Simulation summary

## ordered Mg₀.₈Cd₀.₂Se (R3m, no. 160), (112̄0) slab, thickness t = 4.3 Å
LAK results
ionization potential: 6.59 eV